[HSE06 on r²SCAN geometries] GaAs (F-43m), Sn on Ga's site at the Ga core of the 90° Shockley partial, Burgers vector 1/6⟨112⟩, line along ⟨110⟩, glide plane (111), core structure: glide set, with the double-period reconstruction, one defect per 16.0 Å of line (remark: the same calculation in r2SCAN missed its lab check in Si; includes the potential of a charged line, which depends on the cell): defect–dislocation interaction energy, attraction counted as positive, Fermi energy 0.45 eV above the valence band edge = 0.81 eV, defect–dislocation interaction energy, attraction counted as positive, Fermi energy 1.19 eV above the valence band edge = 0.81 eV